{"compound": "ordered Sb₀.₅As₁.₅Ga", "space_group": "Imm2, No. 44", "method": "LDA", "remark": "doubtful: it relaxed to a cell whose proportions differ from the given one's by over 8%", "formation energy [eV per atom]": -0.03}
{"compound": "H2NiO2", "space_group": "P-3m1", "experimental value": "formation enthalpy -529.7 kJ/mol (298 K)", "method": "vdW-DF-C09", "formation energy [eV per atom]": -0.97}
{"compound": "Pt3NiGeSi3", "space_group": "Pm", "method": "MACE-MPA-0 (machine-learned potential)", "formation energy [eV per atom]": -0.58}
{"compound": "Sr₂Hg₄TlIn", "space_group": "R3̄m, No. 166", "method": "MACE-MPA-0 (machine-learned potential)", "formation energy [eV per atom]": -0.40}